Computed values

Compound; Symmetry; Case; Functional; Result
monoclinic caesium hydrogen sulphate; -; N(O) (site 3 of 4), 1 in every 16 substituted; HSE06@PBE; "calculated widest gap near the Fermi level 4.176 eV; calculated gap between filled and empty levels 2.933 eV; net spin moment of the cell 1 μB; largest spin moment on one atom 0.276 μB"
ordered Sc0.75In0.25N; Pmmm; Ga(In), 1 in every 4 substituted; DFT-PBE; "calculated widest gap near the Fermi level 0.698 eV; calculated gap between filled and empty levels 0.698 eV"